{"compound": "RbV3Mo2O14", "space_group": "Cm", "method": "DFT-r2SCAN", "energy of formation [eV per atom]": -2.29}
{"compound": "CsCl-type HfOs", "method": "DFT-r2SCAN", "energy of formation [eV per atom]": -0.77, "experimental value": "formation enthalpy = -93.4 kJ/mol"}